DFT results

## Ti6NO2 (space group P-31m), (11-20) surface, 7.7 Å film
r2SCAN+D3(BJ) results
surface energy: 3.24 J/m²

## CoSn2 (cobalt distannide) (space group I4/mcm), iron on the cobalt site, sublattice concentration 1/8
hybrid DFT (HSE06) results
density of states within about 0.4 eV of the Fermi level: 0.312 states/eV per atom

## Fe3C-type Pt3Si
DFT (r2SCAN) results
lattice constant a: 5.660 Å
lattice constant b: 7.572 Å
lattice constant c: 5.539 Å

## Ti3Ir2NiIn2Al (space group Amm2)
hybrid DFT (HSE06) results
density of states within about 0.2 eV of the Fermi level: 0.113 states/eV per atom

## Ga3AlN2As2 (space group P3m1), silicon on the arsenic site (next to 1 Al and 3 Ga), sublattice concentration 1/8
PBEsol+D3(BJ) results
remark: doubtful: it includes the strain energy of another functional's geometry
substitution energy: 0.80 eV

## Ti5Ni7(10-10) (space group P-3m1), 4.1 Å thick layer
hybrid DFT (HSE06) results
work function: 4.10 eV

## Ga2SeS (space group Cm), sheet, 2 layers
rVV10 results
remark: doubtful
electron affinity: 4.34 eV

## Sc5Ru4In (space group P4/mmm)
r2SCAN+D3(BJ)-ATM results
formation energy: -0.64 eV per atom

## Ti2Cu3Al(010) (space group Cmmm), 19.0 Å thick layer
DFT (PBEsol) results
work function: 3.95 eV

## Zr3S2Se4 (space group C2/m), sheet, 1 layer
TM results
ionization energy: 5.88 eV

## NaLiMnBr4 (space group I-4)
DFT (r2SCAN) results
elastic constant C44: 4.41 GPa
largest spin moment on one atom: 4.494 μB
Poisson's ratio (Hill average): 0.372
longitudinal speed of sound in a polycrystal: 1.896 km/s
transverse speed of sound in a polycrystal: 0.855 km/s
elastic Debye temperature: 90.08 K

## YCu6Ga6 (space group C2/m), neutral copper vacancy (site 2 of 2), 26-atom supercell, referenced to the pure elements
DFT (r2SCAN) results
formation energy: 0.87 eV